Ca3Bi2Sb (space group P63/mcm) was studied in r2SCAN+rVV10, where its net magnetization equals 0.00 μ_B/atom.
Th2NiRu (space group Fm-3m) was studied in DFT (r2SCAN), where its net magnetization equals 0.00 μ_B/atom.
HoAu3(NO2)4(NO3)16 (space group P-1) was studied in HSE06+D3 (remark: 4f moments left out), where its net magnetization equals 0.00 μ_B/atom.
face-centered cubic Hf was studied in DFT (r2SCAN), where its net magnetization equals 0.00 μ_B/atom.
CaZnSiO4·H2O (space group Cc) was studied in DFT (r2SCAN), where its net magnetization equals 0.00 μ_B/atom.
Within B3LYP, ordered Mg0.0625Zn0.9375BeSe2 (space group I-4) is found to have a net magnetization of 0.00 μ_B/atom.
Hf6Fe16Si7 (space group Fm-3m) was studied in DFT (r2SCAN), where its net magnetization equals 0.00 μ_B/atom.
Within vdW-DF-cx, Pb3TeO6 (space group C2/m) is found to have a net magnetization of 0.00 μ_B/atom.
AgCu2SbTe4 (space group I-42m) was studied in r2SCAN+rVV10, where its net magnetization equals 0.00 μ_B/atom.
Within r2SCANh, Sn7VO16 (space group R-3) (remark: the magnetic order is undecided) is found to have a net magnetization of 0.04 μ_B/atom.
Within DFT (r2SCAN), Sc3Ni7Si4 (space group C2/m) is found to have a net magnetization of 0.00 μ_B/atom.
Within r2SCAN+rVV10, TlAuCl4 (space group C2/c) is found to have a net magnetization of 0.00 μ_B/atom.